{"formula": "Y2MnIr4As3", "sg": "P-4m2", "xc": "hybrid DFT (HSE06)", "remark": "not the ground state", "density of states within about 0.2 eV of the Fermi energy [states/eV per atom]": 0.329, "spin polarization around the Fermi energy [%]": -27.11, "maximum site-projected spin moment [μB]": 3.758}
{"formula": "YZr2Co3", "sg": "P4/mmm", "xc": "DFT-LDA", "remark": "doubtful", "density of states within about 0.2 eV of the Fermi energy [states/eV per atom]": 1.008, "maximum site-projected spin moment [μB]": 0.000}
{"formula": "In2Se3", "sg": "R-3m", "case": "under an applied pressure of 2 GPa", "xc": "LAK", "remark": "doubtful", "density of states within about 0.2 eV of the Fermi energy [states/eV per atom]": 0.794}
{"formula": "Sn6PdSe2", "sg": "P-62m", "xc": "SCAN", "density of states within about 0.2 eV of the Fermi energy [states/eV per atom]": 0.388}
{"formula": "Mn2IrNi3Ga2", "sg": "P-4m2", "xc": "hybrid DFT (HSE06)", "density of states within about 0.2 eV of the Fermi energy [states/eV per atom]": 0.196, "spin polarization around the Fermi energy [%]": -12.59, "maximum site-projected spin moment [μB]": 3.958}
{"formula": "Zn6IrPt", "sg": "P4/mmm", "xc": "DFT (PBEsol)", "density of states within about 0.2 eV of the Fermi energy [states/eV per atom]": 0.278}
{"formula": "AuBr3", "sg": "R-3m", "xc": "DFT-LDA", "density of states within about 0.2 eV of the Fermi energy [states/eV per atom]": 0.470, "Fermi-surface average of v_F [10⁵ m/s]": 2.447}
{"formula": "Mg4YSe5", "sg": "I4/mmm", "xc": "hybrid DFT (HSE06)", "density of states within about 0.2 eV of the Fermi energy [states/eV per atom]": 0.169}
{"formula": "RuNi6Cu", "sg": "P4/mmm", "xc": "DFT-LDA", "density of states within about 0.2 eV of the Fermi energy [states/eV per atom]": 1.687, "spin polarization around the Fermi energy [%]": -4.28, "maximum site-projected spin moment [μB]": 0.090}
{"formula": "Hf2PdSi2", "sg": "C2/m", "xc": "DFT (PBEsol)", "density of states within about 0.2 eV of the Fermi energy [states/eV per atom]": 0.404}
{"formula": "Ti6In2C", "sg": "Fm-3m", "xc": "DFT (PBEsol)", "density of states within about 0.2 eV of the Fermi energy [states/eV per atom]": 1.334, "spin polarization around the Fermi energy [%]": -21.24, "maximum site-projected spin moment [μB]": 0.241}
{"formula": "Nb4Mn3Fe", "sg": "Pmmm", "case": "(010) biaxial strain, ε_∥ = +1.6%, ε_⊥ = 0", "xc": "DFT (PBEsol)", "density of states within about 0.2 eV of the Fermi energy [states/eV per atom]": 0.646, "spin polarization around the Fermi energy [%]": 44.61, "maximum site-projected spin moment [μB]": 0.981, "energy difference ΔE with respect to the unstrained lattice [meV atom⁻¹]": 10.56, "average in-plane normal stress (+ tensile, − compressive) [GPa]": 7.690}
{"formula": "VCu3", "sg": "P63/mmc", "xc": "DFT-LDA", "density of states within about 0.2 eV of the Fermi energy [states/eV per atom]": 0.878, "maximum site-projected spin moment [μB]": 1.244}
{"formula": "beta′-TiNi2Al", "case": "(001) plane strained biaxially by -0.8%", "xc": "DFT-LDA", "density of states within about 0.2 eV of the Fermi energy [states/eV per atom]": 0.841, "Fermi-surface average of v_F [10⁵ m/s]": 2.972, "energy difference ΔE with respect to the unstrained lattice [meV atom⁻¹]": 0.996, "average in-plane normal stress (+ tensile, − compressive) [GPa]": -1.544}
{"formula": "MoP2", "sg": "C2/m", "case": "ε_[001] = -1.2%, uniaxial", "xc": "DFT (r2SCAN)", "density of states within about 0.2 eV of the Fermi energy [states/eV per atom]": 0.243, "energy difference ΔE with respect to the unstrained lattice [meV atom⁻¹]": 2.196, "uniaxial stress (tension positive) [GPa]": -3.781}
{"formula": "Hf2CBi", "sg": "P63/mmc", "xc": "DFT (PBEsol)", "density of states within about 0.2 eV of the Fermi energy [states/eV per atom]": 0.425}
{"formula": "SrMgNi4Sn2", "sg": "R-3m", "case": "in the SrMgPd4Sn2 lattice", "xc": "OFR2", "remark": "doubtful: a control may not isolate what it is meant to, or may not be quite as described", "density of states within about 0.2 eV of the Fermi energy [states/eV per atom]": 0.654}
{"formula": "Cu2SiSe4", "sg": "I-42m", "case": "(110) plane strained biaxially by +2.4%", "xc": "DFT-LDA", "density of states within about 0.2 eV of the Fermi energy [states/eV per atom]": 0.807}
{"formula": "Au3Cd", "sg": "I4/mmm", "case": "+1% uniaxial strain along [110]", "xc": "BEEF-vdW", "density of states within about 0.2 eV of the Fermi energy [states/eV per atom]": 0.295, "Fermi-surface average of v_F [10⁵ m/s]": 13.48, "energy difference ΔE with respect to the unstrained lattice [meV atom⁻¹]": 0.337, "uniaxial stress (tension positive) [GPa]": 0.511}
{"formula": "VNi2Al", "sg": "P4/mmm", "case": "-2% biaxial strain in the (001) plane", "xc": "MS-PBEl", "density of states within about 0.2 eV of the Fermi energy [states/eV per atom]": 0.900, "Fermi-surface average of v_F [10⁵ m/s]": 3.143, "energy difference ΔE with respect to the unstrained lattice [meV atom⁻¹]": 5.188, "average in-plane normal stress (+ tensile, − compressive) [GPa]": -4.289}
{"formula": "RhCu7", "sg": "Fm-3m", "case": "+2% biaxial strain in the (001) plane", "xc": "DFT-LDA", "density of states within about 0.2 eV of the Fermi energy [states/eV per atom]": 0.435, "energy difference ΔE with respect to the unstrained lattice [meV atom⁻¹]": 3.746, "average in-plane normal stress (+ tensile, − compressive) [GPa]": 2.580}
{"formula": "RuSiO4", "sg": "Cmmm", "xc": "BEEF-vdW", "density of states within about 0.2 eV of the Fermi energy [states/eV per atom]": 0.427, "G_H [GPa]": 127.3, "Young's modulus (Voigt–Reuss–Hill average) [GPa]": 326.3, "Hill-averaged Poisson ratio": 0.282, "v_L (polycrystal) [km/s]": 8.592, "v_t (polycrystal) [km/s]": 4.737}
{"formula": "ZrTiSe3Te", "sg": "Cm", "case": "under an applied pressure of 3 GPa", "xc": "DFT-LDA", "density of states within about 0.2 eV of the Fermi energy [states/eV per atom]": 0.247}
{"formula": "MgHf3N", "sg": "Pm-3m", "xc": "DFT (r2SCAN)", "density of states within about 0.2 eV of the Fermi energy [states/eV per atom]": 0.550, "G_H [GPa]": 65.56, "Young's modulus (Voigt–Reuss–Hill average) [GPa]": 171.4, "stiffness matrix element C11 [GPa]": 233.0, "stiffness matrix element C12 [GPa]": 105.4, "stiffness matrix element C44 [GPa]": 66.76}
{"formula": "VWGe4", "sg": "C2/m", "case": "(100) plane strained biaxially by -0.8%", "xc": "DFT (r2SCAN)", "density of states within about 0.2 eV of the Fermi energy [states/eV per atom]": 0.354, "energy difference ΔE with respect to the unstrained lattice [meV atom⁻¹]": 2.391, "average in-plane normal stress (+ tensile, − compressive) [GPa]": -3.077}
{"formula": "Cd2LaRh", "sg": "Cmcm", "case": "[010] axis strained by +3%, remaining dimensions unchanged", "xc": "TM", "density of states within about 0.2 eV of the Fermi energy [states/eV per atom]": 0.573}
{"formula": "IrAg2CuAl4", "sg": "P3m1", "xc": "BEEF-vdW", "density of states within about 0.2 eV of the Fermi energy [states/eV per atom]": 0.234}
{"formula": "KBiSe2", "sg": "P4/mbm", "case": "on the lattice of KAuSe2", "xc": "MS1", "density of states within about 0.2 eV of the Fermi energy [states/eV per atom]": 0.629}
{"formula": "NbIrCu4", "sg": "F-43m", "xc": "DFT (PBEsol)", "density of states within about 0.2 eV of the Fermi energy [states/eV per atom]": 0.238, "G_H [GPa]": 98.73, "Young's modulus (Voigt–Reuss–Hill average) [GPa]": 258.9, "stiffness matrix element C11 [GPa]": 378.1, "stiffness matrix element C12 [GPa]": 153.2, "stiffness matrix element C44 [GPa]": 90.50}
{"formula": "FeZnPb2O6", "sg": "R3", "case": "ε_[0001] = +1.5%, uniaxial", "xc": "vdW-DF-cx", "density of states within about 0.2 eV of the Fermi energy [states/eV per atom]": 0.276, "spin polarization around the Fermi energy [%]": -15.31, "maximum site-projected spin moment [μB]": 3.656}
{"formula": "Sr4Zn", "sg": "I4/mmm", "case": "+1.2% biaxial strain in the (100) plane", "xc": "DFT-LDA", "density of states within about 0.2 eV of the Fermi energy [states/eV per atom]": 0.780, "energy difference ΔE with respect to the unstrained lattice [meV atom⁻¹]": 1.878, "average in-plane normal stress (+ tensile, − compressive) [GPa]": 0.690}
{"formula": "Na2ScTiSe4", "sg": "P2/m", "xc": "DFT (r2SCAN)", "remark": "doubtful: the cells may be in different spin or electronic states, so their differences needn't come from the stated change", "density of states within about 0.2 eV of the Fermi energy [states/eV per atom]": 0.404}